{"compound": "VTaCSe2", "space_group": "P3m1", "method": "r2SCAN+rVV10", "N(E) within ~0.2 eV of E_F [states/eV per atom]": 0.230}
{"compound": "Sc-Co-Au-Ga compound Sc₄CoAu₂Ga", "space_group": "R-3m, No. 166", "method": "DFT-PBEsol", "N(E) within ~0.2 eV of E_F [states/eV per atom]": 0.660, "G_VRH [GPa]": 37.50, "Young's modulus E in the Hill approximation [GPa]": 101.2, "C11 [GPa]": 166.2, "C12 [GPa]": 97.99, "C13 [GPa]": 71.08}
{"compound": "Zr₂VS₄Te₂", "space_group": "Cm, No. 8", "system": "+3% [010]/[001] shear strain", "method": "rev-vdW-DF2", "N(E) within ~0.2 eV of E_F [states/eV per atom]": 0.493, "spin polarization P close to the Fermi level [%]": 72.71, "highest spin moment of any atom [μ_B]": 1.157, "total energy per atom referenced to zero strain [meV per atom]": 1.963, "shear stress σ_s [GPa]": 0.857}
{"compound": "Sc-Au-Ga compound ScAuGa", "space_group": "P-62m, No. 189", "method": "DFT-r2SCAN", "N(E) within ~0.2 eV of E_F [states/eV per atom]": 0.226, "E − E(P-6m2) [meV per atom]": -10.90}
{"compound": "tungsten boride W₂B₃", "space_group": "Cmcm, No. 63", "method": "SCAN+rVV10", "N(E) within ~0.2 eV of E_F [states/eV per atom]": 0.359}
{"compound": "ScBN₂", "space_group": "C2/m, No. 12", "system": "+2% axial strain along [100] at fixed cross-section", "method": "DFT-r2SCAN", "N(E) within ~0.2 eV of E_F [states/eV per atom]": 0.075, "total energy per atom referenced to zero strain [meV per atom]": 5.054, "σ (uniaxial, tension positive) [GPa]": 8.796}
{"compound": "CaPdP", "space_group": "P63/mmc", "system": "-1% biaxial strain in the (10-10) plane", "method": "rMS-RPBEl", "N(E) within ~0.2 eV of E_F [states/eV per atom]": 0.567, "total energy per atom referenced to zero strain [meV per atom]": 1.743, "avg. in-plane stress (+ = tension) [GPa]": -1.388}
{"compound": "Ni-Cu-Al compound NiCuAl₄", "space_group": "C2/m, No. 12", "method": "WC", "N(E) within ~0.2 eV of E_F [states/eV per atom]": 0.412}
{"compound": "La-Pd-Al compound LaPd₄Al₃", "space_group": "C2/m, No. 12", "system": "(0001) biaxial strain, ε = +2%", "method": "TM", "N(E) within ~0.2 eV of E_F [states/eV per atom]": 0.530}
{"compound": "yttrium cobalt silicide YCo₂Si₂", "space_group": "I4/mmm, No. 139", "system": "pressure: 10 GPa", "method": "vdW-DF-C09", "N(E) within ~0.2 eV of E_F [states/eV per atom]": 0.543}
{"compound": "Co-Ni compound CoNi₅", "space_group": "P4/mmm, No. 123", "system": "(001) biaxial strain, ε = +1%", "method": "DFT-PBEsol", "N(E) within ~0.2 eV of E_F [states/eV per atom]": 1.400, "spin polarization P close to the Fermi level [%]": -76.20, "highest spin moment of any atom [μ_B]": 1.718, "total energy per atom referenced to zero strain [meV per atom]": 2.053, "avg. in-plane stress (+ = tension) [GPa]": 2.959}
{"compound": "magnesium tungsten manganese boride MgWMn₂B₄", "space_group": "Pmmm, No. 47", "method": "DFT-PBEsol", "N(E) within ~0.2 eV of E_F [states/eV per atom]": 0.520, "G_VRH [GPa]": 139.6, "Young's modulus E in the Hill approximation [GPa]": 339.9, "ν (Hill average)": 0.217, "polycrystalline longitudinal sound velocity [km/s]": 7.013, "S-wave velocity of the polycrystalline material [km/s]": 4.215}
{"compound": "La2VAlO6", "space_group": "P4/mmm", "method": "mTASK", "N(E) within ~0.2 eV of E_F [states/eV per atom]": 0.111, "spin polarization P close to the Fermi level [%]": 100, "highest spin moment of any atom [μ_B]": 1.911}
{"compound": "Hf-Mo compound HfMo₅", "space_group": "Cmmm, No. 65", "system": "in the TiMo₅ lattice", "method": "DFT-r2SCAN", "N(E) within ~0.2 eV of E_F [states/eV per atom]": 0.428, "G_VRH [GPa]": 118.9, "Young's modulus E in the Hill approximation [GPa]": 312.8, "ν (Hill average)": 0.315, "polycrystalline longitudinal sound velocity [km/s]": 6.144, "S-wave velocity of the polycrystalline material [km/s]": 3.191}
{"compound": "Nb-Pt-Ni compound NbPt₂Ni", "space_group": "I4/mmm, No. 139", "method": "DFT-r2SCAN", "N(E) within ~0.2 eV of E_F [states/eV per atom]": 0.459, "Fermi velocity averaged over the Fermi surface [10⁵ m/s]": 4.633, "G_VRH [GPa]": 114.0, "Young's modulus E in the Hill approximation [GPa]": 298.6, "C11 [GPa]": 357.5, "C12 [GPa]": 220.0}
{"compound": "SnMo₂S₄Te₂", "space_group": "Cm, No. 8", "method": "MS-PBEl", "N(E) within ~0.2 eV of E_F [states/eV per atom]": 0.140}